First-principles data

wurtzite ZnO with Na on 16.7% of the cation sites and Y on 16.7% of the cation sites, stress-free, one quasi-random Zn32Na8Y8O48 cell / r2SCAN+rVV10 / average Born dynamical charge of O transverse to the c axis -2.10 e / average cc component of the Born effective charge tensor of O -2.16 e
In-doped wurtzite Zn0.67Mg0.33O with In on 4.17% of cation sites and charge-compensating vacancies on 2.08% of cation sites, fully relaxed, single Zn29Mg16In2O48 SQS / r2SCAN+rVV10 / average Born dynamical charge of O transverse to the c axis -1.97 e / average cc component of the Born effective charge tensor of O -2.03 e